Calculated properties

TASK on r²SCAN geometries predicts that SiGe (F-43m) with O on 6.25% of the Ge sites (1.5×10²¹ cm⁻³) (ordered alloy, periodic array of neutral dopants, at the undoped r2SCAN lattice, site symmetry mm2, no spin-orbit coupling) (remark: not checked against measurements; the host is distorted throughout the cell; its carriers are neither clearly free nor bound) has an energy of the conduction valley at L relative to the band edge (undoped host) of 0.541 eV.
harmonic transition-state theory on r²SCAN+rVV10//rev-vdW-DF2 predicts that the reaction Ir(C2H4)2(Cp)* → Ir(cyclo[CCHCHCHCH])(C2H4)2* + H* on Ir(111) precovered with 1.9 (Cp) per nm² (cell cross-section 1.61 nm^2) (remark: the same calculation in rev-vdW-DF2 missed its lab check on clean surfaces' barriers; the layer has a lower arrangement that the search missed; the barrier may be too high, as the path starts above the reactants' lowest state; may be too fast, as any rise to the separated fragments isn't counted) has a log10 of the forward rate constant in s⁻¹ (200 °C) of 9.8, a log10 of the forward rate constant in s⁻¹ (300 °C) of 10.2 and a log10 of the forward rate constant in s⁻¹ (400 °C) of 10.6.
LAK on r²SCAN geometries gives an O atom (bonded to 3 In and 1 Zn at 2.07 to 2.36 Å) in amorphous indium gallium zinc oxide with an atomic ratio of In:Ga:Zn = 2:1:3 (defect-free, melt-quenched sample 3) (remark: such values missed their lab check; a learned potential made the glass) a quadrupole coupling C_Q of ¹⁷O of 2.52 MHz.
LAK on r²SCAN geometries gives a Zn atom (bonded to 5 O; 2.81 Å from the defect) at interstitial H (charge +1; as a hydroxyl; nearest metals Zn at 2.3 Å, Zn at 2.4 Å, Zn at 2.5 Å, Zn at 2.5 Å and Zn at 2.8 Å) in amorphous In-Zn-O with In:Zn = 1:5 (remark: such values missed their lab check; a learned potential made the glass) a quadrupole coupling C_Q of ⁶⁷Zn of 17.0 MHz.
r²SCAN on HSE06 geometries gives the complex formed by a substitutional sulfur impurity at the oxygen site and a substitutional niobium impurity at the hafnium site in monoclinic HfO2 (charge -1, spin 1, on the O site with 3 Hf at a mean 2.08 Å, about C1 symmetry, nucleus: Nb with 6 O at 2.16 to 2.25 Å and 1 S at 2.34 Å, part of the defect and with the most spin) a net spin on the atom (in its Voronoi cell) of 1.386 electrons.
HSE06 gives a substitutional osmium impurity at the gallium site in GaN (charge +3, spin 1, about C3v symmetry, nucleus: Ga with 4 N at 1.91 to 2.09 Å, 3.24 Å from the atom with the most spin, mean of 3 alike) a quadrupole coupling eQVzz/h of ⁶⁹Ga of 46.7 MHz, a field-gradient asymmetry η of 0.20, a net spin on the atom (in its Voronoi cell) of 0.014 electrons, a net s spin on the atom (in its PAW sphere) of 0.002 electrons, a net p spin on the atom (in its PAW sphere) of 0.011 electrons and a net d spin on the atom (in its PAW sphere) of 0.003 electrons.
ωB97M-V/C-PCM//B3LYP-D4 with no outer waters gives the aqueous equilibrium [Au(SO4)(H2O)]⁻ + SO4²⁻ ⇌ [Au(SO4)2]³⁻ + H2O (ligand, in any protonation state: sulfate) (remark: the same calculation in ωB97M-V/SMD missed its lab check) a log10 of the binding constant at 25 °C of 8.6.
PBE0-D3(BJ)/SMD//B3LYP-D4 with no outer waters gives the ligand substitution [Zr(OH)2(H2O)6]²⁺ + C3H6O3 ⇄ [Zr(C3H4O3)(H2O)6]²⁺ + 2 H2O in aqueous medium (ligand, in any protonation state: L-lactate) (remark: not checked against measurements, and ωB97M-V/SMD's mean absolute error on binding constants is 9.3 log units) a log10 of the equilibrium constant at 25 °C of 6.5.
RPBE//rev-vdW-DF2 predicts that SiH2I2 adsorbed on Ru/Si-terminated CsCl-type RuSi(110) precovered with 16.5 Ru per nm² (cell cross-section 0.97 nm^2) (remark: the same calculation in rev-vdW-DF2 missed its lab check on clean surfaces; the program warned about an electronic state; an adsorbed state may be short-lived; it may split as it lands) has an adsorption energy (negative if bound) of -0.34 eV.
G0W0@ωB97X-D3(BJ)//ωB97X-D3(BJ) predicts that gaseous Cu(acac)(PF3) (name: (acetylacetonato)(trifluorophosphine)copper) (remark: not checked against measurements) has a binding energy of occupied level 19 (counted from the highest, with levels of like energy grouped) of 16.8 eV, a binding energy of occupied level 20 (counted from the highest, with levels of like energy grouped) of 17.4 eV, a binding energy of occupied level 21 (counted from the highest, with levels of like energy grouped) of 17.9 eV, a binding energy of occupied level 22 (counted from the highest, with levels of like energy grouped) of 19.1 eV, a binding energy of occupied level 23 (counted from the highest, with levels of like energy grouped) of 19.2 eV and a binding energy of occupied level 24 (counted from the highest, with levels of like energy grouped) of 19.9 eV.
optB88-vdW on rev-vdW-DF2 geometries predicts that an ordered monolayer of the alkene C8H8 (Si-H* + R-CH=CH2 → Si-CH2CH2R*, R = phenyl) on Si(110), with one H on each top Si atom (remark: this kind of calculation missed its lab check) has a packing density with the lowest energy per molecule (out of 3.19 and 4.79) of 4.79 molecules/nm².
r2SCAN predicts that an O atom (bonded to 2 In and 1 Ga; 3.64 Å from the defect) at an O vacancy (charge +2; the missing O was bonded to 2 In and 1 Ga; nearest metals Ga at 2.1 Å, In at 2.5 Å, In at 2.7 Å, In at 3.1 Å and In at 3.2 Å) in amorphous In-Ga oxide (In:Ga = 3:1) (remark: not checked against measurements; a learned potential made the glass; without the cell's charged background, about 0.2 eV higher per unit of positive charge; with the core hole its sign may differ) has an initial-state O 1s binding-energy shift (relative to its element's mean in the defect-free film) of 0.21 eV and an initial-state O 1s binding-energy shift (relative to the same atom without the defect) of 0.28 eV.